Calculations on the initial uptake of tricarbonyl(trimethylenemethane)ruthenium after the inhibitor (dimethylamino)trimethylsilane (100 Pa; a full layer wherever it stays) on clean (0001) surface of ruthenium versus AlN(0001) with 3/4 ML of NH₂ and 1/4 ML of NH₃ bound atop the surface Al atoms (precursor pressure of 10 Pa) with transition-state theory on r2SCAN+rVV10 (no better than guessing on published processes) (remark: this method missed its lab check on sticking probabilities; first steps on ideal surfaces, not a film's selectivity; this approach missed its lab check on selectivity; uptake on AlN may be too low; uptake on Ru(0001) is rough) yield a log10 of the uptake selectivity for Ru(0001) over AlN (ratio of rates) at 150 °C of 5.1, a log10 of the uptake selectivity for Ru(0001) over AlN (ratio of rates) at 250 °C of 3.8 and a log10 of the uptake selectivity for Ru(0001) over AlN (ratio of rates) at 350 °C of 2.9.